Computed values

the aqueous conversion of [Sn(NH3)(H2O)4]²⁺ (roughly square pyramidal, singlet) to [Sn(NH3)(H2O)3]²⁺ (seesaw, singlet), balanced by liquid water
functional: ωB97M-V/SMD//B3LYP-D4 with no outer waters
remark: not checked against measurements
standard Gibbs energy change at 25 °C: -2.7 kJ/mol

α-quartz GeO2 in P3121, Y on Ge's site, charge +1, spin 1, about C1 symmetry, nucleus: Y with 7 O at 2.01 to 2.87 Å, part of the defect, 3.27 Å from the atom with the most spin
functional: PBEsol on HSE06 geometries
remark: a lower, rearranged state exists; the ground state is unsure
net spin on the atom (in its Voronoi cell): -0.010 electrons

Cl-doped wurtzite CdS (P6₃mc) with 6.25% of the S sites replaced by Cl (1.2×10²¹ cm⁻³), ordered doping with neutral centers, lattice parameters constrained to undoped r2SCAN+rVV10 values, excluding spin-orbit coupling
functional: r²SCAN
remark: the same calculation in HSE06 missed its lab check
computed change in the band gap on doping (between the host-like band edges): -0.104 eV

rhombohedral LaAlO<sub>3</sub> in R-3c, Fe<sub>Al</sub> center, spin-polarized, total moment 4 μB at charge state +1 and 5 μB at charge state 0
functional: DD-r2SCAN
remark: such values missed their lab check
relaxation energy (charge +1, from the geometry of charge 0): 1.02 eV
Huang Rhys factor (charge +1, from the geometry of charge 0): 20
effective phonon energy (charge +1, along the +1/0 configuration coordinate): 43 meV
relaxation energy (charge 0, from the geometry of charge +1): 1.34 eV
Huang Rhys factor (charge 0, from the geometry of charge +1): 26
effective phonon energy (charge 0, along the +1/0 configuration coordinate): 47 meV